We ran DD-PBE0 on HSE06 geometries on N on O's site next to N on O's site in InGaZnO4 in P2/m (Ga and Zn ordered in rows, charge +3, spin 1/2, on the O site with 2 Ga and 2 Zn at a mean 1.99 Å and the O site with 1 Ga and 3 In at a mean 2.15 Å, about Cs symmetry, nucleus: Zn with 3 O at 1.92 to 1.94 Å, 3.22 Å from the atom with the most spin, mean of 2 alike) and found that its C_Q(⁶⁷Zn) is 47.5 MHz and its spin density integrated over the atom's Voronoi cell is 0.016 electrons.

When In on Zn's site next to a vacancy of Zn in wurtzite ZnO in P63mc (charge +1, spin 1, about Cs symmetry, nucleus: Zn with 4 O at 1.94 to 2.00 Å, 2.0 Å from the atom with the most spin, mean of 2 alike, the lower in isotropic coupling's size of 2 such) is calculated with PBEsol on HSE06 geometries, the C_Q(⁶⁷Zn) is 11.6 MHz and the spin density integrated over the atom's Voronoi cell is 0.016 electrons.

We ran HSE on Zn_Si–Sn_Si in elemental silicon (charge -1, spin 1/2, about C3v symmetry, nucleus: Zn with 3 Si at 2.33 to 2.34 Å and 1 Sn at 2.66 Å, part of the defect, 2.66 Å from the atom with the most spin) and found that its C_Q(⁶⁷Zn) is 43.5 MHz, its EFG asymmetry parameter η is 0.00, its spin density integrated over the atom's Voronoi cell is 0.153 electrons, its integrated s spin density inside the atomic PAW sphere is 0.003 electrons, its N_p↑ − N_p↓ in the atom's PAW sphere is 0.057 electrons and its N_d↑ − N_d↓ in the atom's PAW sphere is 0.009 electrons.

We ran DD-PBE0 on HSE06 geometries on Zn on In's site in bixbyite In2O3 in Ia-3 (charge 0, spin 1/2, on the In site with 6 O at a mean 2.19 Å, about C2 symmetry, nucleus: Zn with 6 O at 2.10 to 2.20 Å, part of the defect, 2.1 Å from the atom with the most spin) (remark: a lower, rearranged state exists) and found that its C_Q(⁶⁷Zn) is -6.04 MHz and its spin density integrated over the atom's Voronoi cell is 0.007 electrons.